- Mo surface vacancy of Si-terminated MoSi2(112) in the C11b structure, top atoms rearranged into the most stable geometry found in the bulk-terminated surface cell: GGA-PBEsol (remark: not checked against measurements; its lowest form is Si vacancy plus Mo vacancy plus Si adatom; a lower form of the defect may exist; may depend on the cell's size; this form of the face wouldn't be stable in equilibrium; may not be converged with the cell's size) effective formation energy, measured from the perfectly stoichiometric bulk crystal at 300 °C 1.56 eV